trigonal CsNa2Bi (space group #164), Se_Bi center, 1 out of 8
functional: r2SCAN+SOC
computed gap between filled and empty levels: 0.000 eV